DFT results

According to r²SCAN+U, orthorhombic Sr7AgCu24O32 (Cmmm) has a rigidity modulus of 40 GPa and a Young's modulus E of 106 GPa.
According to DFT-r2SCAN, a (100)-oriented surface of tetragonal K2CuAsS4 (I-4) has a surface energy γ of 0.2 J m-2.
According to DFT-r2SCAN, orthorhombic Ru4AlGe3 (Pmmm) has a rigidity modulus of 77 GPa and a Young's modulus E of 208 GPa.
At the DFT-HSE06 level, monoclinic Ca2AuAs (P21/m) shows a theoretical smallest direct band-gap energy E_g,dir of 1.34 eV and a theoretical SOC-corrected band gap of 0.83 eV.
According to DFT-HSE06, Ca5V3O13 (P63/m) has a net spin moment of 0.0 μB per atom.
According to DFT-r2SCAN, orthorhombic ZnH4As2O8 (Fdd2) has a V/N of 12 Å^3/atom.
According to DFT-r2SCAN, orthorhombic Ni9Si2As (Cmmm) has a mass density of 8.56 g/cm3, a formation energy ΔE_cp relative to the most competing phases of 21 meV atom⁻¹, a cohesive energy of 4.84 eV atom⁻¹ and a density of states at the Fermi level of 0.37 per eV per atom.
According to DFT-HSE06, monoclinic In2GaAlAs4 (Pc) has a theoretical bandgap of 1.2 eV.